DFT results

MgZnO2 [R3m], +2.4% biaxial strain in the (0001) plane, other dimensions held
functional: r2SCAN+D3(BJ)-ATM
calculated energy gap: 2.13 eV
expt.: Mg0.5Zn0.5O (alloy): band gap 4.5 eV (film)

TaMo3S8 [Imm2], -2.25% biaxial strain in the (010) plane
functional: GFN1-xTB (tight binding)
remark: doubtful: it relaxed to a cell whose proportions differ from the given one's by over 8%
calculated energy gap: 0.00 eV

MgZnSSe [P3m1], +0.8% uniaxial strain along [0001]
functional: PBEsol
calculated energy gap: 1.81 eV

arsenic(III) chloride [R-3], at 1 GPa
functional: GW (G0W0@PBE)
calculated energy gap: 5.42 eV

ScNiBi [F-43m], on the lattice of ScNiSb
functional: HSE06
calculated energy gap: 0.30 eV

RbLiTa2O6 [R32]
functional: PBE
calculated energy gap: 2.39 eV

In3AlN4 [Pc], -1% biaxial strain in the (001) plane
functional: PBEsol
calculated energy gap: 0.48 eV

Sn2ZrTiO6 [P4mm]
functional: GW (G0W0@PBEsol)
calculated energy gap: 2.93 eV